Simulation summary

DFT-r2SCAN predicts that the Mössbauer signal from 193Ir nuclei in NiRh4Ir2Pt2 (C2/m) has an electric quadrupole splitting at the iridium nucleus of -0.81 mm/s, an iridium electric field gradient (Vzz) of -5.19 ×10²¹ V/m² and an EFG asymmetry (Ir) of 0.32.

DFT-r2SCAN predicts that the 193Ir Mössbauer spectrum of Cs2PdIrO6 (P-3m1) has an electric quadrupole splitting at the iridium nucleus of -0.38 mm/s, an iridium electric field gradient (Vzz) of -2.45 ×10²¹ V/m² and an EFG asymmetry (Ir) of 0.00.

DFT-r2SCAN predicts that the Mössbauer signal from 193Ir nuclei in Ca2IrPt3Al4 (P-4m2) has an electric quadrupole splitting at the iridium nucleus of 2.79 mm/s, an iridium electric field gradient (Vzz) of 18.1 ×10²¹ V/m² and an EFG asymmetry (Ir) of 0.00.

DFT-r2SCAN gives the Mössbauer signal from 197Au nuclei in Ca2AuIn (P4/mmm) an electric quadrupole splitting at the gold nucleus of -0.16 mm/s, a gold electric field gradient (Vzz) of -1.54 ×10²¹ V/m² and an EFG asymmetry (Au) of 0.00.

DFT-r2SCAN predicts that the 193Ir Mössbauer spectrum of Ta3V8Ir (R3m) has an electric quadrupole splitting at the iridium nucleus of -0.04 mm/s, an iridium electric field gradient (Vzz) of -0.24 ×10²¹ V/m² and an EFG asymmetry (Ir) of 0.00.

DFT-r2SCAN predicts that the Mössbauer signal from 197Au nuclei in Mn3Pd12Au (P4/mmm) has an electric quadrupole splitting at the gold nucleus of 0.15 mm/s.

DFT-r2SCAN predicts that the Mössbauer signal from 193Ir nuclei in CoIrCuSi (F-43m) has an electric quadrupole splitting at the iridium nucleus of 0.13 mm/s, an iridium electric field gradient (Vzz) of 0.85 ×10²¹ V/m² and an EFG asymmetry (Ir) of 0.00.

DFT-r2SCAN gives the Mössbauer signal from 193Ir nuclei in Sc2Ir2Zn (Immm) an electric quadrupole splitting at the iridium nucleus of -6.83 mm/s, an iridium electric field gradient (Vzz) of -41.1 ×10²¹ V/m² and an EFG asymmetry (Ir) of 0.70.